formula	case	method	remark	result
pristine Cu(111)	ordered monolayer of the sulfonic acid C12H26O3S (R-SO3H → RSO3* + ½ H2, R = dodecyl), 1-molecule cell, 4.55 molecules/nm²	BEEF-vdW on rev-vdW-DF2 geometries	this kind of calculation missed its lab check; such changes were mostly too negative	change in work function on coating -1.26 eV
clean (0001) facet of α-phase Al2O3	ordered monolayer of the amine C4H11N (R-NH2 → RNH2*, R = butyl), 1-molecule cell, 5.11 molecules/nm²	rev-vdW-DF2	this kind of calculation missed its lab check; such changes were mostly too negative	change in work function on coating (the step in the vacuum level, with no band bending) -3.68 eV